{"formula": "rhombohedral Li2 O6 Os1 Ta1", "sg": "R3", "case": "+1.2% (0001) biaxial strain", "xc": "LDA", "density of states within about 0.2 eV of the Fermi energy [states/eV per atom]": 0.535, "electron spin polarization in an energy window around EF [%]": 31.63, "largest atomic spin magnetic moment [μ_B]": 0.957}